DFT results

| Formula | Symmetry | System | Theory | Surface energy [J/m2] |
|---|---|---|---|---|
| intermetallic Ca$_{3}$Pd$_{2}$Cu | Pnma | (102) surface | r2SCAN meta-GGA | 0.74 |